HSE gives Hf substituting for Y in Mg3Y3Rh2Zn in P31m (1 in 9) an electronic DOS in a window of about ±0.4 eV centered on the Fermi energy of 0.553 states/eV per atom. r²SCAN predicts that a Zn-on-Sn substitution (Zn_Sn) in intermetallic U2Ru2Sn in P4/mbm (substituted fraction x = 1/6) has an electronic DOS in a window of about ±0.4 eV centered on the Fermi energy of 1.661 states/eV per atom. SG4 gives Ge substituting for Al (3-fold site) in YAl3C3 in P63/mmc (1 in 24) a substitutional energy of 1.28 eV. WC gives a neutral Ta vacancy (V_Ta) (13-fold site) in tantalum antimonide Ta5Sb4 in I4/m (27-atom host supercell, Sb-rich regime) (remark: doubtful: it includes the strain energy of another functional's geometry) a defect formation enthalpy ΔHf of 1.68 eV. GGA-PBEsol gives the (0001) surface of Nb3W4 in R-3m (12.9 Å film) a work function Φ of 3.61 eV. PET-OMAD-S+D3(BJ) (machine-learned potential) predicts that WSTe in Pmma has a mean atomic volume of 19.8 A^3/atom. DFT-LDA predicts that a film with its surfaces parallel to the (110) planes of intermetallic Sc2HfGa (thickness t ≈ 9 Å (ordered-cell indices)) has an electronic DOS in a window of about ±0.2 eV centered on the Fermi energy of 1.286 states/eV per atom. TM predicts that intermetallic VRh2Ga in P4/mmm has an electronic DOS in a window of about ±0.4 eV centered on the Fermi energy of 0.669 states/eV per atom. GGA-PBEsol gives Zn substituting for Ga in AuGa2 in I4/mmm (under -1% of biaxial strain in the (001) plane, 1 in 16) an electronic DOS in a window of about ±0.4 eV centered on the Fermi energy of 0.304 states/eV per atom. GGA-PBEsol gives a (10-11)-oriented intermetallic Ag2Al3 surface in R-3m (slab thickness = 10.2 Å) a work function Φ of 4.31 eV. TM gives a neutral Se vacancy (site 2 of 2) in AgSe2O5 in P-1 (32-atom cell) a theoretical widest DOS gap near the Fermi level EF of 1.754 eV and a theoretical energy of the lowest unoccupied state relative to the highest occupied state of 0.168 eV. optB88-vdW predicts that a neutral S-on-Se antisite defect (S_Se) (site 2 of 2) in ordered CdS0.4Se0.6 in C2 (40-atom simulation cell, with respect to the elemental phases) (remark: doubtful: it includes the strain energy of another functional's geometry) has a defect formation enthalpy ΔHf of -0.54 eV.